DFT results

1. La2NiO6Sc in P2_1/c, No. 14: r²SCAN+U volume per atom 12 Å³ per atom